DFT results

| crystal | symmetry | functional | net magnetic moment μ [Bohr magnetons per atom] |
|---|---|---|---|
| Sr3Sb | Pnma | r²SCAN+rVV10 | 0.2 |
| SSe$_{3}$U$_{2}$ | C2/m | r²SCAN+rVV10 | 0.0 |
| Cl$_{6}$CsMnPu | P312 | r²SCAN+U | 0.0 |
| Gd$_{2}$I$_{2}$Te | R$\bar{3}$m | r²SCAN+rVV10 | 0.0 |